First-principles data

HSE06 ΔSCF on r2SCAN geometries gives an O atom (neighbours Ga at 1.83 Å (which has 4 O), Ga at 1.83 Å (4 O), In at 2.28 Å (6 O)) in a-InGaZnO$_{4}$ at a low density of 5.24 g/cm³ (quenched structure 7, no defects) (remark: not checked against measurements; a learned potential made the glass) an O 1s chemical shift in binding energy, referenced to the average of all O sites in the defect-free film of 0.12 eV.

PBEsol ΔSCF on r2SCAN+rVV10 geometries gives a C atom (bonded to H and 2 C, and to Si of the surface) of intact adsorbed CoCp(CO)2 on bare Si(100), with buckled dimers (p(2×2)) (coverage 0.85 per nm²) (remark: not checked against measurements; partly dissociated, with a bond stretched by over 18%) a core-level C 1s binding-energy shift (relative to C bonded to H, 2 C and Co in gaseous CoCp(CO)2) of -1.53 eV.

optB86b-vdW on r2SCAN geometries predicts that vacancy-assisted Ni migration in scandium trialuminide (Al$_{3}$Sc) [Pm-3m, #221] (Al-substitutional, in a pair with V_Al, rich limits at Δμ$_{i}$ = 0 or zero vacancy formation energy, whichever is reached first, without other compounds) (remark: the same calculation in r2SCAN missed its lab check; diffusion in real samples may be far faster) has a diffusion activation energy at the equilibrium vacancy concentration under Al-rich conditions of 2.74 eV and a diffusion activation energy at the equilibrium vacancy concentration under Sc-rich conditions of 2.10 eV.

TASK on r2SCAN geometries predicts that Si3Ge (P-4m2) with Ga on 6.25% of the Ge sites (7.5×10²⁰ cm⁻³) (ordered alloy, periodic array of neutral dopants, at the undoped r2SCAN lattice, no spin-orbit coupling) (remark: not checked against measurements) has a valence band maximum relative to the Fermi level of 0.308 eV and a depth of E$_{F}$ below the CB edge of 1.022 eV.

transition-state theory on HSE06-D3(BJ)//r2SCAN+rVV10 gives the etch step (*Ge)2(*SiF)GeF → the surface without it + GeF2(g) (GeF2 leaving, with its neighbour's F) on Si$_{0.5}$Ge$_{0.5}$(100)-(2×1) with one F per dimer atom (periodic surface cell, 1.22 nm² in area) (remark: r2SCAN+rVV10 missed its lab check on barriers; for the first to leave a perfect terrace; one random arrangement of the alloy; the products lie above the transition state) a log10(k/s⁻¹) for barrier crossing at 25 °C of -55.0, a log10(k/s⁻¹) for barrier crossing at 250 °C of -25.1 and a log10(k/s⁻¹) for barrier crossing at 600 °C of -9.1.

ωB97M-V//ωB97X-D3(BJ) predicts that the gas-phase dissociation SbOBr2 → SbBr2 + O (remark: not checked against measurements) has a bond strength (BDE, 0 K) of 2.89 eV.

ωB97M-V/SMD//B3LYP-D4 gives the wet-etch step in which HF in water breaks the Ga-As bond of the GaAs cluster model Ga(OH)$_{2}$(H$_{2}$O)-AsH$_{2}$ (3 additional explicit H₂O, etchant at 1 mol L⁻¹, path starting with binding of the new group at the metal center) (remark: this method missed its lab check; the metal has fewer neighbors than in many solids, so may react far more easily than its film; the metal may hold too few waters; ωB97M-V's barriers on metals are below measured ones) a gas-phase ΔE$_{el}$ part of the activation Gibbs energy at 25 °C of 111.1 kJ mol⁻¹, a continuum solvation component of the Gibbs free energy barrier at 25 °C of -26.1 kJ mol⁻¹, a zero-point component ΔE$_{ZPE}$ of the Gibbs activation energy at 25 °C of -10.5 kJ mol⁻¹, a ΔH$_{therm}$ contribution to ΔG‡(25 °C) of -3.7 kJ mol⁻¹ and an entropy term (-TΔS) of the free energy barrier at 25 °C of 9.7 kJ mol⁻¹.

transition-state theory on r2SCAN+rVV10 gives one CH4 molecule in H-containing amorphous SiBCN (8 at.% H, simulated as Si$_{28}$B$_{24}$N$_{54}$C$_{8}$H$_{10}$) (remark: not checked against measurements; the glass is a bond-switching model; may hold only below about 10^5 Pa; for the intact gas, which may also react with the glass; uncertain by an order of magnitude or more; a real film may be far more permeable) a lg P at 25 °C (permeability P in mol/(m·s·Pa), dilute permeant, median over 5 cells) of -50.8.

r2SCAN+rVV10 predicts that HfO$_{2}$ in the polar orthorhombic Pca2_1 phase ((101)-oriented film, -2% biaxial strain) (remark: not checked against measurements) has a unit-cell parameter a of 5.229 Å, a b of 4.918 Å and a c lattice parameter of 5.036 Å.

DD-r2SCAN predicts that Cr on Zr's site in monoclinic ZrO2 [P21/c] (net spin 1 μB at charge +1 and 2 μB at charge 0) (remark: such values missed their lab check) has a spectral width of the emission at T = 0 K (e⁻ capture, initial q = +1) of 0.58 eV.

r2SCAN with spin–orbit coupling + Boltzmann transport with a constant relaxation time predicts that NaAg$_{2}$ [Fd-3m, #227] (DFT-r2SCAN optimised crystal structure) (remark: the same calculation in r2SCAN missed its lab check on Hall coefficients for a constant mean free path) has an ordinary R$_{H}$ (295 K, B → 0) of -1.08 ×10⁻¹⁰ m³/C.

r2SCAN+rVV10 predicts that the reaction Si-N + HF → Si-F + H-N of one molecule with one Si-N bond in Si$_{4}$O$_{5}$N$_{2}$ with an amorphous structure (at one 1.71 Å bond picked as typical, with the attacked Si bonded to 1 O and 3 N, and the leaving N to 3 Si at angles of 113° and 119° to the bond, before the molecule comes) (remark: a learned potential made the glass) has a net atomic charge on the attacked Si (Bader) of 3.13 e and a Bader charge on the leaving N atom of -2.32 e.